Calculated properties

HfZrO4 in P21, Pd on Zr's site, an ordered alloy | hybrid DFT (HSE06) (remark: this charge state isn't settled) | Pd–O nearest-neighbour bond length for charge +4 1.92 angstrom | displacement of Pd from the lattice site in charge state +4 0.49 angstrom | Pd–O nearest-neighbour bond length for charge +2 1.93 angstrom | displacement of Pd from the lattice site in charge state +2 0.33 angstrom | Pd–O nearest-neighbour bond length for charge 0 1.97 angstrom | displacement of Pd from the lattice site in charge state 0 0.35 angstrom